{"formula": "La₅Ru₂", "sg": "P-1", "case": "Ir-on-Ru substitution, on 1 of 8 sublattice sites", "xc": "PBEsol", "near-Fermi-level density of states (DOS, window half-width ≈ 0.4 eV) [states/eV per atom]": 1.006}
{"formula": "Sr₈BiSb₅", "sg": "I-4", "case": "neutral Sb antisite on the Sr site (site 1 of 2), 28 atoms/cell", "xc": "r2SCAN", "near-Fermi-level density of states (DOS, window half-width ≈ 0.4 eV) [states/eV per atom]": 0.563}
{"formula": "Zr₆PdBi₂", "sg": "P31m", "xc": "PBEsol", "near-Fermi-level density of states (DOS, window half-width ≈ 0.4 eV) [states/eV per atom]": 0.773}
{"formula": "VAl₁₂", "sg": "Im-3", "case": "Hg-on-Al substitution, on 1 of 24 sublattice sites", "xc": "r2SCAN+SOC", "near-Fermi-level density of states (DOS, window half-width ≈ 0.4 eV) [states/eV per atom]": 0.505}
{"formula": "Co₆Al₅Ge", "sg": "Cmmm", "xc": "HSE06", "near-Fermi-level density of states (DOS, window half-width ≈ 0.4 eV) [states/eV per atom]": 0.298, "near-EF spin polarization [%]": 5.67, "maximum atom-resolved spin moment [Bohr magnetons]": 0.862}
{"formula": "Ni₃CuAl₄", "sg": "Pmmm", "case": "Au-on-Cu substitution, on 1 of 4 sublattice sites", "xc": "PBEsol", "near-Fermi-level density of states (DOS, window half-width ≈ 0.4 eV) [states/eV per atom]": 0.342}
{"formula": "2H-niobium(IV) selenide", "case": "vanadium-on-Nb substitution, on 1 of 8 sublattice sites", "xc": "rVV10", "remark": "doubtful", "near-Fermi-level density of states (DOS, window half-width ≈ 0.4 eV) [states/eV per atom]": 0.553, "near-EF spin polarization [%]": -11.14, "total spin magnetic moment of the cell [Bohr magnetons]": 5.78}
{"formula": "IrPtTe₆", "sg": "R-3", "xc": "BEEF-vdW", "near-Fermi-level density of states (DOS, window half-width ≈ 0.4 eV) [states/eV per atom]": 0.425}
{"formula": "La₃Ir₇Cu₂", "sg": "C2/m", "xc": "r2SCAN", "near-Fermi-level density of states (DOS, window half-width ≈ 0.4 eV) [states/eV per atom]": 0.660}
{"formula": "Ti2CrRh", "sg": "P4/mmm", "case": "neutral Ti-on-Cr antisite, 32-atom cell", "xc": "r2SCAN", "near-Fermi-level density of states (DOS, window half-width ≈ 0.4 eV) [states/eV per atom]": 0.758}
{"formula": "RuCu3Zn4", "sg": "P4/mmm", "case": "neutral Ru-on-Zn antisite, 32-atom cell", "xc": "HISS", "near-Fermi-level density of states (DOS, window half-width ≈ 0.4 eV) [states/eV per atom]": 0.260}
{"formula": "La2Ir4CuGa3", "sg": "P-4m2", "case": "neutral Ga vacancy (4-fold site), 30-atom cell", "xc": "HSE06", "near-Fermi-level density of states (DOS, window half-width ≈ 0.4 eV) [states/eV per atom]": 0.345}